Calculated properties

Formula  Symmetry  Method  Remark  Result
ZnMgGeO4  #74  PBEsol  -  Voigt–Reuss–Hill shear modulus 83.98 GPa; Young's modulus (Voigt–Reuss–Hill average) 217.8 GPa; maximum zone-centre phonon frequency ω_max of the modelled cell 734.5 cm⁻¹; ΔH_mix relative to Mg2GeO4 (Fd-3m) and Zn2GeO4 (Fd-3m) -5.133 meV per atom; Voigt-Reuss-Hill Poisson ratio ν_VRH 0.296; longitudinal wave velocity of the polycrystalline aggregate 7.437 km/s
PbZrO4  #88  MACE-MPA-0 (machine-learned potential)  -  Voigt–Reuss–Hill shear modulus 41.72 GPa; Young's modulus (Voigt–Reuss–Hill average) 114.2 GPa; c11 271.6 GPa; c12 85.13 GPa; c13 87.41 GPa; c33 235.7 GPa
Zn2Mg2SrO5  #12  MACE-MPA-0 (machine-learned potential)  -  Voigt–Reuss–Hill shear modulus 37.37 GPa; Young's modulus (Voigt–Reuss–Hill average) 99.13 GPa; maximum zone-centre phonon frequency ω_max of the modelled cell 555.2 cm⁻¹; Voigt-Reuss-Hill Poisson ratio ν_VRH 0.326; longitudinal wave velocity of the polycrystalline aggregate 5.447 km/s; vt (polycrystal) 2.766 km/s
Ti4SiC2  #63  PET-OMAD-S (machine-learned potential)  -  Voigt–Reuss–Hill shear modulus 108.5 GPa; Young's modulus (Voigt–Reuss–Hill average) 269.7 GPa; maximum zone-centre phonon frequency ω_max of the modelled cell 617.5 cm⁻¹; Voigt-Reuss-Hill Poisson ratio ν_VRH 0.243; longitudinal wave velocity of the polycrystalline aggregate 8.283 km/s; vt (polycrystal) 4.828 km/s
Co3Cu3Ni2  P2/m  SevenNet-l3i5 (machine-learned potential)  -  Voigt–Reuss–Hill shear modulus 72.86 GPa; Young's modulus (Voigt–Reuss–Hill average) 194.1 GPa; maximum zone-centre phonon frequency ω_max of the modelled cell 285.1 cm⁻¹; ΔH_mix relative to Co3Ni5 (P2/m) and Co3Cu5 (P2/m) 6.800 meV per atom; Voigt-Reuss-Hill Poisson ratio ν_VRH 0.332; longitudinal wave velocity of the polycrystalline aggregate 5.663 km/s
PbN3Br  #11  r2SCAN  -  Voigt–Reuss–Hill shear modulus 18.49 GPa; Young's modulus (Voigt–Reuss–Hill average) 48.44 GPa; Voigt-Reuss-Hill Poisson ratio ν_VRH 0.310; longitudinal wave velocity of the polycrystalline aggregate 3.355 km/s; vt (polycrystal) 1.761 km/s; Debye temperature ΘD from the average sound velocity 222.4 K
Ba2LaFeO6  Fm-3m  HSE06  not the ground state  Voigt–Reuss–Hill shear modulus 57.25 GPa; Young's modulus (Voigt–Reuss–Hill average) 150.2 GPa; c11 252.1 GPa; c12 73.37 GPa; c44 42.17 GPa; largest atomic spin magnetic moment 2.906 Bohr magnetons
CuCo2Hf3  #123  PET-OMat-S (machine-learned potential)  -  Voigt–Reuss–Hill shear modulus 41.76 GPa; Young's modulus (Voigt–Reuss–Hill average) 113.9 GPa; c11 186.0 GPa; c12 125.3 GPa; c13 110.7 GPa; c33 186.0 GPa